| compound | space group | theory | specific isochoric heat capacity c_v at T = 298 K [J g⁻¹ K⁻¹] |
|---|---|---|---|
| yttrium sulfate | R3̄c | r2SCAN meta-GGA | 0.589 |